{"formula": "HfO2", "sg": "Pca21", "case": "F on O's site next to F on O's site, charge +1, spin 1/2, on the O site with 3 Hf at a mean 2.10 Å and the O site with 3 Hf at a mean 2.10 Å, about C1 symmetry, nucleus: Hf with 5 O at 2.05 to 2.31 Å and 2 F at 2.17 to 2.31 Å, with the most spin", "xc": "PBEsol on HSE06 geometries", "remark": "this charge is never the stable one; the electron may be partly the host's own", "∫(ρ↑ − ρ↓) dV over the atom's Voronoi cell [electrons]": 0.235}
{"formula": "3C-SiC", "sg": "F-43m", "case": "Co on Si's site, 3C polytype, charge -2, spin 3/2, about Td symmetry, nucleus: Si with 4 C at 1.82 to 1.90 Å, 3.07 Å from the atom with the most spin, mean of 12 alike", "xc": "HSE06", "∫(ρ↑ − ρ↓) dV over the atom's Voronoi cell [electrons]": 0.014, "s contribution to the site's PAW-sphere spin magnetisation [electrons]": 0.001, "net p-electron spin within the atom's projector augmented-wave sphere [electrons]": 0.001, "Nd↑ − Nd↓ in the atom's PAW sphere [electrons]": 0.004}